{"compound": "3C-SiC", "space_group": "F-43m", "system": "B on Si's site, 3C polytype, charge 0, spin 1/2, about C3v symmetry, nucleus: C with 4 Si at 1.89 to 1.90 Å, 2.96 Å from the atom with the most spin, mean of 3 alike", "method": "HSE06 hybrid DFT", "smallest-magnitude principal value of the ¹³C hyperfine tensor [MHz]": 9.24, "principal ¹³C hyperfine coupling constant of intermediate magnitude [MHz]": 9.45, "largest-magnitude principal component of the carbon-13 HFC tensor [MHz]": 23.8, "core-polarization correction to the ¹³C Fermi-contact hyperfine coupling [MHz]": -5.04}